Simulation summary

| formula | case | theory | remark | Ir 4f7/2 core-level binding energy (CLBE, Fermi-level reference, aligned to one measured peak) [eV] | Ir 4f7/2 relative binding energy (substrate line set to zero) [eV] | Ir 4f7/2 BE shift from the substrate line (initial-state part only) [eV] | final-state term of ΔE$_B$(Ir 4f7/2) relative to the substrate peak [eV] |
|---|---|---|---|---|---|---|---|
| adsorbate-free Ir (111) facet | surface Ir atom (bonded to 9 Ir, and to Cl of the adsorbate; 0.1 Å above the adsorbate-free surface's top heavy atom; one of 4 alike) beside intact adsorbed WCl6, θ = 0.98 nm⁻² | r2SCAN ΔSCF on r2SCAN+rVV10 geometries | its lab check passed, but had no case like this; at best metastable, as a reacted form is lower | 60.61 | -0.20 | -0.26 | 0.06 |